Relaxed structures from a DFT study of the ligand transfer Cl* + BBr3 → Br* + BClBr2, which hands Br to a top Cu atom (originally bonded to 3 Cl) on CuCl(110)

They can include metastable forms and reference structures, such as a clean host or a free molecule. Learned potentials proposed many of the starting structures, and made any amorphous part.

A slab (BBr3Cl40Cu40), relaxed in r2SCAN+rVV10 with the first 32 atoms held:
84
Lattice="13.0353 0 0 -4.3451 12.2898 0 0 0 25" pbc="T T F"
Cl 12.092 0.632 6
Cl 7.573 3.756 6.148
Cl -0.889 9.803 6.06
Cl 0.627 3.82 6.333
Cl 3.107 6.953 6.313
Cl 5.099 0.715 6.448
Cl 9.608 7.147 6.45
Cl 5.309 10.296 6.463
Cu 8.016 5.711 7.099
Cu 1.366 5.764 7.077
Cu 10.294 0.225 7.223
Cu 11.758 2.483 7.181
Cu 5.871 2.699 7.224
Cu 3.611 8.974 7.188
Cu -2.691 9.455 7.329
Cu -1.094 11.67 7.266
Cu 2.145 3.43 7.918
Cu 6.045 8.844 7.964
Cu 6.531 0.424 8.143
Cu -1.965 7.074 8.071
Cl 1.945 0.923 8.221
Cl 4.275 4.064 8.2
Cu 4.342 6.754 8.201
Cu 12.612 0.35 8.257
Cu 8.169 3.28 8.26
Cl 10.572 4.003 8.264
Cu -0.366 9.421 8.283
Cl 8.449 10.142 8.255
Cl 1.986 10.181 8.281
Cl 8.697 0.835 8.622
Cl 6.624 6.789 8.587
Cl 0.17 7.002 8.607
Cu 11.766 2.796 9.732
Cu 5.51 2.908 9.744
Cu 3.283 9.023 9.725
Cu -1.244 12.125 9.831
Cu -3.183 9.403 9.87
Cl 0.96 3.753 10.01
Cl 5.426 9.895 10.124
Cl 5.319 0.686 10.226
Cl 9.877 6.999 10.186
Cl 3.231 6.825 10.265
Cl 11.844 0.64 10.378
Cl 7.584 3.821 10.376
Cl -1.009 9.929 10.414
Cu 1.077 5.928 10.738
Cu 7.874 6.101 10.772
Cu 5.328 12.041 10.83
Cl 4.261 3.758 11.8
Cl 2.207 0.826 11.885
Cl 11.07 3.907 11.929
Cl 2.341 9.921 11.937
Cl 8.649 10.014 11.936
Cu 1.803 3.544 12.074
Cl 6.326 7.013 12.19
Cu 6.212 9.608 12.206
Cl 8.379 0.832 12.282
Cu 10.525 6.286 12.273
Cl -0.12 7.059 12.3
Cu 1.741 12.138 12.311
Cu 0.131 0.33 12.444
Cu 8.916 4.089 12.395
Cu 4.005 5.905 12.38
Cu 0.227 9.657 12.575
Cu 1.585 5.845 13.249
Cu 9.704 8.591 13.237
Cu -0.498 2.7 13.293
Cu 5.765 3.007 13.291
Cu 8.178 6.408 13.28
Cu -0.695 11.942 13.257
Cu 5.317 11.681 13.407
Cu 3.936 9.443 13.481
Cl 11.672 0.75 14.009
Cl -1.413 9.971 14.028
Cl 5.252 0.971 14.104
Cl 7.499 4.105 14.09
Cl 3.274 7.156 14.061
Cl 1.22 3.804 14.213
Cl 5.935 9.781 14.449
Cl 10.008 6.804 14.492
Br 2.25 10.155 15.682
Br 8.517 0.543 15.99
B 2.605 11.866 16.467
Br 5.783 0.24 17.797

A slab (BBr3Cl40Cu40), relaxed in r2SCAN+rVV10 with the first 32 atoms held:
84
Lattice="13.0353 0 0 -4.3451 12.2898 0 0 0 25" pbc="T T F"
Cl 12.092 0.632 6
Cl 7.573 3.756 6.148
Cl -0.889 9.803 6.06
Cl 0.627 3.82 6.333
Cl 3.107 6.953 6.313
Cl 5.099 0.715 6.448
Cl 9.608 7.147 6.45
Cl 5.309 10.296 6.463
Cu 8.016 5.711 7.099
Cu 1.366 5.764 7.077
Cu 10.294 0.225 7.223
Cu 11.758 2.483 7.181
Cu 5.871 2.699 7.224
Cu 3.611 8.974 7.188
Cu -2.691 9.455 7.329
Cu -1.094 11.67 7.266
Cu 2.145 3.43 7.918
Cu 6.045 8.844 7.964
Cu 6.531 0.424 8.143
Cu -1.965 7.074 8.071
Cl 1.945 0.923 8.221
Cl 4.275 4.064 8.2
Cu 4.342 6.754 8.201
Cu 12.612 0.35 8.257
Cu 8.169 3.28 8.26
Cl 10.572 4.003 8.264
Cu -0.366 9.421 8.283
Cl 8.449 10.142 8.255
Cl 1.986 10.181 8.281
Cl 8.697 0.835 8.622
Cl 6.624 6.789 8.587
Cl 0.17 7.002 8.607
Cu 11.806 2.816 9.729
Cu 5.512 2.912 9.728
Cu 3.273 9.061 9.766
Cu -1.325 12.061 9.829
Cu -3.183 9.399 9.869
Cl 1.008 3.753 10.034
Cl 5.443 9.876 10.141
Cl 5.29 0.691 10.193
Cl 9.841 7.002 10.185
Cl 3.232 6.842 10.27
Cl 11.877 0.65 10.376
Cl 7.576 3.813 10.361
Cl -1.01 9.898 10.426
Cu 1.088 5.947 10.738
Cu 5.325 12.072 10.692
Cu 7.914 6.054 10.911
Cl 2.252 0.757 11.921
Cl 4.395 3.728 11.892
Cl 11.11 3.919 11.886
Cl 2.256 10.036 11.925
Cu 2.057 3.71 12.047
Cl 8.65 9.99 11.953
Cl 8.443 0.857 12.239
Cl 6.309 6.965 12.239
Cu 6.304 9.475 12.209
Cu 6.096 0.211 12.258
Cu 8.958 3.901 12.332
Cu 10.28 6.264 12.293
Cl -0.179 7.038 12.285
Cu 3.938 5.873 12.386
Cu 0.167 0.244 12.452
Cu 0.177 9.469 12.562
Cu 3.939 9.441 13.24
Cu 5.382 11.635 13.223
Cu -0.649 11.877 13.23
Cu -0.609 2.601 13.273
Cu 1.531 5.866 13.284
Cu 9.867 8.721 13.296
Cu 5.686 2.647 13.41
Cu 7.914 5.967 13.49
Cl 11.669 0.645 13.992
Cl 7.576 3.736 14.05
Cl 3.192 7.234 13.995
Cl 1.103 3.782 14.09
Cl -1.337 9.92 14.13
Cl 5.358 0.645 14.34
Cl 9.801 6.816 14.434
Cl 5.763 9.804 14.437
Br 4.336 4.079 15.816
Br 6.456 6.608 16.135
B 4.786 5.784 16.542
Br 3.603 6.626 17.754

A slab (BBr3Cl40Cu40), relaxed in r2SCAN+rVV10 with the first 32 atoms held:
84
Lattice="13.0353 0 0 -4.3451 12.2898 0 0 0 25" pbc="T T F"
Cl 12.092 0.632 6
Cl 7.573 3.756 6.148
Cl -0.889 9.803 6.06
Cl 0.627 3.82 6.333
Cl 3.107 6.953 6.313
Cl 5.099 0.715 6.448
Cl 9.608 7.147 6.45
Cl 5.309 10.296 6.463
Cu 8.016 5.711 7.099
Cu 1.366 5.764 7.077
Cu 10.294 0.225 7.223
Cu 11.758 2.483 7.181
Cu 5.871 2.699 7.224
Cu 3.611 8.974 7.188
Cu -2.691 9.455 7.329
Cu -1.094 11.67 7.266
Cu 2.145 3.43 7.918
Cu 6.045 8.844 7.964
Cu 6.531 0.424 8.143
Cu -1.965 7.074 8.071
Cl 1.945 0.923 8.221
Cl 4.275 4.064 8.2
Cu 4.342 6.754 8.201
Cu 12.612 0.35 8.257
Cu 8.169 3.28 8.26
Cl 10.572 4.003 8.264
Cu -0.366 9.421 8.283
Cl 8.449 10.142 8.255
Cl 1.986 10.181 8.281
Cl 8.697 0.835 8.622
Cl 6.624 6.789 8.587
Cl 0.17 7.002 8.607
Cu 11.754 2.802 9.746
Cu 5.575 2.936 9.719
Cu 3.24 8.992 9.752
Cu -1.317 12.074 9.83
Cu -3.184 9.443 9.878
Cl 0.942 3.743 10.025
Cl 5.414 9.878 10.119
Cl 5.294 0.692 10.187
Cl 9.869 7.027 10.157
Cl 3.269 6.786 10.296
Cl 11.848 0.643 10.38
Cl 7.615 3.811 10.394
Cl -1.011 9.913 10.419
Cu 1.117 5.935 10.719
Cu 5.291 12.055 10.716
Cu 7.972 6.051 10.911
Cl 4.284 3.59 11.839
Cl 2.171 0.737 11.917
Cl 2.258 9.968 11.896
Cl 11.013 3.908 11.974
Cl 8.62 9.972 11.965
Cu 1.925 3.682 12.062
Cl 6.338 6.968 12.157
Cl -0.161 7.068 12.233
Cu 6.251 9.46 12.186
Cu 6.069 0.203 12.253
Cl 8.408 0.824 12.258
Cu 10.459 6.333 12.25
Cu 0.091 0.224 12.477
Cu 3.862 5.689 12.463
Cu 8.914 4.309 12.577
Cu 0.176 9.596 12.586
Cu 3.905 9.338 13.245
Cu 5.293 11.572 13.248
Cu -0.607 12.131 13.241
Cu -0.65 2.586 13.331
Cu 1.457 5.857 13.297
Cu 9.818 8.679 13.302
Cu 4.888 2.151 13.5
Cu 8.138 6.632 13.458
Cl 7.219 3.607 13.823
Cl 11.604 0.628 14.016
Cl 3.195 7.15 13.991
Cl -1.408 10.043 14.044
Cl 1.06 3.777 14.135
Cl 5.74 9.742 14.427
Cl 5.576 0.256 14.474
Cl 10.131 6.807 14.463
Br 4.57 3.76 15.484
B 6.557 4.234 15.558
Br 6.761 6.234 15.663
Br 7.507 3.288 16.976

A slab (BrCl39Cu40), relaxed in r2SCAN+rVV10 with the first 32 atoms held:
80
Lattice="13.0353 0 0 -4.3451 12.2898 0 0 0 25" pbc="T T F"
Cl 12.092 0.632 6
Cl 7.573 3.756 6.148
Cl -0.889 9.803 6.06
Cl 0.627 3.82 6.333
Cl 3.107 6.953 6.313
Cl 5.099 0.715 6.448
Cl 9.608 7.147 6.45
Cl 5.309 10.296 6.463
Cu 8.016 5.711 7.099
Cu 1.366 5.764 7.077
Cu 10.294 0.225 7.223
Cu 11.758 2.483 7.181
Cu 5.871 2.699 7.224
Cu 3.611 8.974 7.188
Cu -2.691 9.455 7.329
Cu -1.094 11.67 7.266
Cu 2.145 3.43 7.918
Cu 6.045 8.844 7.964
Cu 6.531 0.424 8.143
Cu -1.965 7.074 8.071
Cl 1.945 0.923 8.221
Cl 4.275 4.064 8.2
Cu 4.342 6.754 8.201
Cu 12.612 0.35 8.257
Cu 8.169 3.28 8.26
Cl 10.572 4.003 8.264
Cu -0.366 9.421 8.283
Cl 8.449 10.142 8.255
Cl 1.986 10.181 8.281
Cl 8.697 0.835 8.622
Cl 6.624 6.789 8.587
Cl 0.17 7.002 8.607
Cu 11.758 2.815 9.745
Cu 5.471 2.862 9.74
Cu 3.213 8.919 9.715
Cu -1.349 11.987 9.794
Cu -3.141 9.498 9.872
Cl 0.921 3.771 9.984
Cl 5.369 9.954 10.081
Cl 5.312 0.626 10.21
Cl 9.918 7.037 10.19
Cl 3.315 6.773 10.318
Cl 11.832 0.658 10.37
Cl 7.54 3.82 10.36
Cl -0.954 9.868 10.452
Cu 1.18 5.977 10.683
Cu 7.932 6.068 10.708
Cu 5.234 12.115 10.746
Cl 4.216 3.678 11.814
Cl 2.181 0.756 11.857
Cl 8.649 10.046 11.944
Cu 1.726 3.417 12.016
Cl 10.974 3.898 11.973
Cl 2.399 9.911 12.013
Cl 6.462 7.167 12.102
Cu 6.182 9.671 12.15
Cl 8.378 0.926 12.286
Cu 10.61 6.322 12.264
Cl -0.056 7.015 12.306
Cu 1.786 12.269 12.278
Cu 0.068 0.251 12.403
Cu 8.806 4.183 12.429
Cu 0.306 9.757 12.638
Cu 4.973 2.138 13.122
Cu -0.528 2.707 13.221
Cu 5.156 5.378 13.194
Cu 1.521 5.708 13.214
Cu 8.286 6.551 13.235
Cu 9.822 8.68 13.232
Cu -0.603 12.142 13.222
Cu 3.894 8.767 13.307
Cu 5.54 11.906 13.266
Cl 3.459 6.664 13.975
Cl -1.369 10.078 14.006
Cl 11.752 0.757 14.087
Br 7.13 4.259 14.086
Cl 1.28 3.657 14.182
Cl 5.566 9.915 14.301
Cl 5.509 0.563 14.479
Cl 10.093 6.867 14.481

A slab (BBr3Cl40Cu40), relaxed in r2SCAN+rVV10 with the first 32 atoms held:
84
Lattice="13.0353 0 0 -4.3451 12.2898 0 0 0 25" pbc="T T F"
Cl 12.092 0.632 6
Cl 7.573 3.756 6.148
Cl -0.889 9.803 6.06
Cl 0.627 3.82 6.333
Cl 3.107 6.953 6.313
Cl 5.099 0.715 6.448
Cl 9.608 7.147 6.45
Cl 5.309 10.296 6.463
Cu 8.016 5.711 7.099
Cu 1.366 5.764 7.077
Cu 10.294 0.225 7.223
Cu 11.758 2.483 7.181
Cu 5.871 2.699 7.224
Cu 3.611 8.974 7.188
Cu -2.691 9.455 7.329
Cu -1.094 11.67 7.266
Cu 2.145 3.43 7.918
Cu 6.045 8.844 7.964
Cu 6.531 0.424 8.143
Cu -1.965 7.074 8.071
Cl 1.945 0.923 8.221
Cl 4.275 4.064 8.2
Cu 4.342 6.754 8.201
Cu 12.612 0.35 8.257
Cu 8.169 3.28 8.26
Cl 10.572 4.003 8.264
Cu -0.366 9.421 8.283
Cl 8.449 10.142 8.255
Cl 1.986 10.181 8.281
Cl 8.697 0.835 8.622
Cl 6.624 6.789 8.587
Cl 0.17 7.002 8.607
Cu 11.758 2.815 9.743
Cu 5.475 2.859 9.738
Cu 3.207 8.914 9.708
Cu -1.399 11.939 9.788
Cu -3.101 9.573 9.864
Cl 0.919 3.777 9.979
Cl 5.363 9.957 10.08
Cl 5.313 0.627 10.215
Cl 9.918 7.06 10.184
Cl 3.321 6.775 10.319
Cl 11.832 0.661 10.372
Cl 7.547 3.811 10.367
Cl -0.922 9.855 10.47
Cu 1.198 5.97 10.712
Cu 7.949 6.056 10.689
Cu 5.244 12.117 10.76
Cl 2.19 0.759 11.844
Cl 4.208 3.702 11.795
Cl 8.665 10.06 11.93
Cu 1.724 3.509 12.019
Cl 10.986 3.907 11.978
Cl 2.402 9.915 12.008
Cl 6.475 7.169 12.08
Cu 6.165 9.662 12.142
Cu 10.62 6.332 12.248
Cl 8.385 0.904 12.314
Cl -0.064 7.033 12.289
Cu 1.783 12.274 12.285
Cu 0.085 0.252 12.408
Cu 8.821 4.199 12.433
Cu 0.338 9.784 12.72
Cu 4.971 2.168 13.105
Cu -0.503 2.719 13.217
Cu 5.195 5.373 13.175
Cu 8.296 6.578 13.212
Cu 9.837 8.698 13.225
Cu -0.602 12.161 13.225
Cu 1.487 5.768 13.293
Cu 5.544 11.872 13.279
Cu 3.876 8.884 13.423
Cl 3.502 6.682 13.919
Cl -1.385 10.104 14.021
Cl 11.759 0.77 14.076
Br 7.147 4.254 14.087
Cl 1.299 3.671 14.189
Cl 5.684 9.895 14.325
Cl 5.499 0.613 14.484
Cl 10.087 6.878 14.474
Br 2.144 9.708 15.786
Br 0.38 6.952 16.097
B 1.937 7.956 16.533
Cl 3.122 7.336 17.624

A slab (BBr3Cl40Cu40), relaxed in r2SCAN+rVV10 with the first 32 atoms held:
84
Lattice="13.0353 0 0 -4.3451 12.2898 0 0 0 25" pbc="T T F"
Cl 12.092 0.632 6
Cl 7.573 3.756 6.148
Cl -0.889 9.803 6.06
Cl 0.627 3.82 6.333
Cl 3.107 6.953 6.313
Cl 5.099 0.715 6.448
Cl 9.608 7.147 6.45
Cl 5.309 10.296 6.463
Cu 8.016 5.711 7.099
Cu 1.366 5.764 7.077
Cu 10.294 0.225 7.223
Cu 11.758 2.483 7.181
Cu 5.871 2.699 7.224
Cu 3.611 8.974 7.188
Cu -2.691 9.455 7.329
Cu -1.094 11.67 7.266
Cu 2.145 3.43 7.918
Cu 6.045 8.844 7.964
Cu 6.531 0.424 8.143
Cu -1.965 7.074 8.071
Cl 1.945 0.923 8.221
Cl 4.275 4.064 8.2
Cu 4.342 6.754 8.201
Cu 12.612 0.35 8.257
Cu 8.169 3.28 8.26
Cl 10.572 4.003 8.264
Cu -0.366 9.421 8.283
Cl 8.449 10.142 8.255
Cl 1.986 10.181 8.281
Cl 8.697 0.835 8.622
Cl 6.624 6.789 8.587
Cl 0.17 7.002 8.607
Cu 11.753 2.816 9.75
Cu 5.484 2.887 9.746
Cu 3.219 8.926 9.707
Cu -1.381 11.955 9.79
Cu -3.092 9.559 9.855
Cl 0.905 3.795 9.976
Cl 5.372 9.954 10.074
Cl 5.307 0.647 10.219
Cl 9.939 7.062 10.191
Cl 3.312 6.785 10.31
Cl 11.827 0.662 10.376
Cl 7.566 3.775 10.38
Cl -0.907 9.867 10.469
Cu 1.175 6.017 10.702
Cu 7.997 6.005 10.675
Cu 5.291 12.09 10.827
Cl 2.18 0.781 11.834
Cl 4.195 3.769 11.795
Cl 8.718 10.077 11.912
Cu 1.712 3.615 12.021
Cl 10.972 3.916 11.999
Cl 6.504 7.153 12.015
Cl 2.402 9.922 12.014
Cu 6.267 9.632 12.099
Cu 10.62 6.323 12.268
Cl -0.064 7.047 12.323
Cu 1.756 12.288 12.287
Cl 8.387 0.827 12.374
Cu 0.099 0.315 12.451
Cu 8.821 4.208 12.488
Cu 0.318 9.766 12.675
Cu 4.925 2.201 13.075
Cu 5.143 5.491 13.168
Cu 1.668 5.917 13.236
Cu 8.29 6.595 13.211
Cu 9.841 8.701 13.231
Cu -0.646 12.14 13.206
Cu -0.494 2.72 13.284
Cu 4.04 9.277 13.449
Cu 5.356 11.615 13.365
Cl 3.556 6.904 13.938
Cl 11.667 0.779 14.024
Cl -1.355 10.086 14.045
Br 7.082 4.272 14.067
Cl 1.246 3.832 14.168
Cl 6.047 9.739 14.371
Cl 5.419 0.648 14.464
Cl 10.07 6.888 14.487
Br 2.501 9.788 15.797
Cl 8.602 0.125 16.102
B 2.914 11.459 16.643
Br 1.863 12.023 18.112
